Compound & System & Theory & Remark & Bader charge of Ru (ground state) [e] & Bader charge of Ru (with the core hole, counting its charge) [e] \\
\hline
Ru(0001), with a quarter layer of O in hcp hollows (2×2) & surface Ru atom (bonded to 9 Ru, and to Cl of the adsorbate; 1.2 Å below the adsorbate-free surface's top heavy atom) beside intact adsorbed MoOCl4, coverage 0.99 per nm² & r2SCAN on r2SCAN+rVV10 geometries & at best metastable, as a reacted form is lower & 0.13 & -0.17 \\